cleavage of the Si–O bond by aqueous HF$_2$⁻ in the Si(OSiH$_3$)(OH)$_2$-OSiH$_3$ cluster model of SiO$_2$, no further explicit waters, etchant at 1 mol/L, associative path by LC-ωPBE-D3(BJ)/SMD//B3LYP-D4 (remark: this method missed its lab check; with so few waters the separated reactants lie too high, so the etchant seems too reactive) => free energy of the pre-reaction complex with respect to the isolated reactants at 25 °C 0.2 kJ mol⁻¹, first transition-state free energy referenced to the reactants at infinite separation (silicon–fluorine bond formation, 25 °C) 37.0 kJ mol⁻¹, Gibbs free energy of the intermediate (adduct) relative to the separated reactants at 25 °C 23.7 kJ mol⁻¹, G$_{rel}$ of transition state 2 (H transfer and Si–O bond rupture, 25 °C, zero at the isolated reactants) 41.3 kJ mol⁻¹, product-complex free energy at 25 °C, referenced to the free reactants 12.4 kJ mol⁻¹